Computed values

Crystal; System; Method; Remark; Reaction energy for filling the oxygen vacancy with ½Cl2 (charge state 0 → +1, Fermi level at the CBM, negative if favorable) [eV]; Reaction energy for filling the oxygen vacancy with ½Cl2 (charge state +2 → +1, Fermi level at the CBM, negative if favorable) [eV]
Cl on O's site in amorphous InGaZnO4; at an O site originally bonded to Ga at 1.83 Å, Zn at 1.93 Å, Zn at 1.96 Å; HISS; "a learned potential made the glass; not checked against measurements; one site in one model"; -2.34; -2.43